At the transition-state theory with Eckart tunneling on ωB97M-V//ωB97X-D3(BJ) level, the protonolysis reaction WCl5(g) + CH3CH2OH(g) → W(CH3CH2O)Cl4(g) + HCl(g) (remark: this method missed its lab check on rates; overstated, as the saddle lies below the reactants; strong spin-orbit coupling is left out) shows a log10 of the ratio of reaction rate to collision rate at 100 °C in the high-pressure limit of -3.2, a log10 of the ratio of reaction rate to collision rate at 200 °C in the high-pressure limit of -3.7, a log10 of the ratio of reaction rate to collision rate at 300 °C in the high-pressure limit of -3.9 and a log10 of the ratio of reaction rate to collision rate at 400 °C in the high-pressure limit of -4.1.

According to transition-state theory with Eckart tunneling on ωB97M-V//ωB97X-D3(BJ), the protonolysis reaction WO(OH)2F2(g) + H2O(g) → WO(OH)3F(g) + HF(g) (remark: this method missed its lab check on rates) has a log10 of the ratio of reaction rate to collision rate at 100 °C in the high-pressure limit of -5.7, a log10 of the ratio of reaction rate to collision rate at 200 °C in the high-pressure limit of -5.6, a log10 of the ratio of reaction rate to collision rate at 300 °C in the high-pressure limit of -5.5 and a log10 of the ratio of reaction rate to collision rate at 400 °C in the high-pressure limit of -5.4.

At the transition-state theory with Eckart tunneling on ωB97M-V//ωB97X-D3(BJ) level, the gas-phase silylation Ir(EtCp)(CO)2 + SiH4 → Ir(SiH3)(CO)2 + EtCpH (EtCpH: 1-ethylcyclopentadiene) (remark: not checked against measurements) shows a log10 of the ratio of reaction rate to collision rate at 100 °C in the high-pressure limit of -21.8, a log10 of the ratio of reaction rate to collision rate at 200 °C in the high-pressure limit of -18.2, a log10 of the ratio of reaction rate to collision rate at 300 °C in the high-pressure limit of -15.8 and a log10 of the ratio of reaction rate to collision rate at 400 °C in the high-pressure limit of -14.1.

According to transition-state theory with Eckart tunneling on ωB97M-V//ωB97X-D3(BJ), the reaction of W(CH3)6 with SiH4 to form W(SiH3)(CH3)5 and CH4 in the gas phase (remark: not checked against measurements) has a log10 of the ratio of reaction rate to collision rate at 100 °C in the high-pressure limit of -13.1, a log10 of the ratio of reaction rate to collision rate at 200 °C in the high-pressure limit of -11.4, a log10 of the ratio of reaction rate to collision rate at 300 °C in the high-pressure limit of -10.3 and a log10 of the ratio of reaction rate to collision rate at 400 °C in the high-pressure limit of -9.5.

According to transition-state theory with Eckart tunneling on ωB97M-V//ωB97X-D3(BJ), the protonolysis reaction SiF4(g) + (CH3)3CNH2(g) → SiF3NHC(CH3)3(g) + HF(g) (remark: this method missed its lab check on rates) has a log10 of the ratio of reaction rate to collision rate at 100 °C in the high-pressure limit of -17.5, a log10 of the ratio of reaction rate to collision rate at 200 °C in the high-pressure limit of -14.9, a log10 of the ratio of reaction rate to collision rate at 300 °C in the high-pressure limit of -13.2 and a log10 of the ratio of reaction rate to collision rate at 400 °C in the high-pressure limit of -12.0.

At the transition-state theory with Eckart tunneling on ωB97M-V//ωB97X-D3(BJ) level, the gas-phase ligand exchange between Ta(N(CH3)2)5 and SiH2Cl2 yielding TaH(N(CH3)2)4 and SiHCl2N(CH3)2 (remark: not checked against measurements; overstated, as the saddle lies below the reactants) shows a log10 of the ratio of reaction rate to collision rate at 100 °C in the high-pressure limit of -9.2, a log10 of the ratio of reaction rate to collision rate at 200 °C in the high-pressure limit of -9.0, a log10 of the ratio of reaction rate to collision rate at 300 °C in the high-pressure limit of -8.9 and a log10 of the ratio of reaction rate to collision rate at 400 °C in the high-pressure limit of -8.8.

At the transition-state theory with Eckart tunneling on ωB97M-V//ωB97X-D3(BJ) level, Ga(CH3)3 + CH3CH(CH3)OH → Ga(CH3CH(CH3)O)(CH3)2 + CH4 (protonolysis, gas phase) (remark: this method missed its lab check on rates) shows a log10 of the ratio of reaction rate to collision rate at 100 °C in the high-pressure limit of -9.9, a log10 of the ratio of reaction rate to collision rate at 200 °C in the high-pressure limit of -9.2, a log10 of the ratio of reaction rate to collision rate at 300 °C in the high-pressure limit of -8.6 and a log10 of the ratio of reaction rate to collision rate at 400 °C in the high-pressure limit of -8.2.

At the transition-state theory with Eckart tunneling on ωB97M-V//ωB97X-D3(BJ) level, the gas-phase ligand exchange Rh(acac)(cod) + Al(CH3)2Cl → Rh(cod)Cl + Al(acac)(CH3)2 (acac: acetylacetonate, cod: 1,5-cyclooctadiene) (remark: not checked against measurements; overstated, as the saddle lies below the reactants) shows a log10 of the ratio of reaction rate to collision rate at 100 °C in the high-pressure limit of -2.0, a log10 of the ratio of reaction rate to collision rate at 200 °C in the high-pressure limit of -3.1, a log10 of the ratio of reaction rate to collision rate at 300 °C in the high-pressure limit of -3.7 and a log10 of the ratio of reaction rate to collision rate at 400 °C in the high-pressure limit of -4.2.

According to transition-state theory with Eckart tunneling on ωB97M-V//ωB97X-D3(BJ), RuF5 + (CH3)3CNH2 → Ru((CH3)3CNH)F4 + HF (protonolysis, gas phase) (remark: this method missed its lab check on rates; in ωB97M-V at 300 °C it's limited by collisions, so only an upper bound; needs a change of spin, so may be far slower; overstated, as the saddle lies below the reactants) has a log10 of the fraction of collisions that lead to reaction at 100 °C, quartet path, high-pressure limit of 0.0, a log10 of the fraction of collisions that lead to reaction at 200 °C, quartet path, high-pressure limit of 0.0, a log10 of the fraction of collisions that lead to reaction at 300 °C, quartet path, high-pressure limit of 0.0 and a log10 of the fraction of collisions that lead to reaction at 400 °C, quartet path, high-pressure limit of 0.0.

At the transition-state theory with Eckart tunneling on ωB97M-V//ωB97X-D3(BJ) level, the gas-phase protolysis Sn(CH3)2I2 + HI → Sn(CH3)I3 + CH4 (remark: this method missed its lab check on rates) shows a log10 of the ratio of reaction rate to collision rate at 100 °C in the high-pressure limit of -20.7, a log10 of the ratio of reaction rate to collision rate at 200 °C in the high-pressure limit of -17.3, a log10 of the ratio of reaction rate to collision rate at 300 °C in the high-pressure limit of -15.0 and a log10 of the ratio of reaction rate to collision rate at 400 °C in the high-pressure limit of -13.4.

According to transition-state theory with Eckart tunneling on ωB97M-V//ωB97X-D3(BJ), the gas-phase protolysis SiH(N(CH3)2)3 + HCl → SiHCl(N(CH3)2)2 + HN(CH3)2 (remark: this method missed its lab check on rates; overstated, as the saddle lies below the reactants) has a log10 of the ratio of reaction rate to collision rate at 100 °C in the high-pressure limit of -5.9, a log10 of the ratio of reaction rate to collision rate at 200 °C in the high-pressure limit of -5.7, a log10 of the ratio of reaction rate to collision rate at 300 °C in the high-pressure limit of -5.5 and a log10 of the ratio of reaction rate to collision rate at 400 °C in the high-pressure limit of -5.4.

According to transition-state theory with Eckart tunneling on ωB97M-V//ωB97X-D3(BJ), the reaction Hf(CH3O)4(g) + SiH3N(CH3)2(g) → Hf(N(CH3)2)(CH3O)3(g) + SiH3OCH3(g) (ligand exchange) (remark: not checked against measurements; part of the path wasn't followed, so the barrier may be higher) has a log10 of the ratio of reaction rate to collision rate at 100 °C in the high-pressure limit of -9.2, a log10 of the ratio of reaction rate to collision rate at 200 °C in the high-pressure limit of -8.4, a log10 of the ratio of reaction rate to collision rate at 300 °C in the high-pressure limit of -7.9 and a log10 of the ratio of reaction rate to collision rate at 400 °C in the high-pressure limit of -7.5.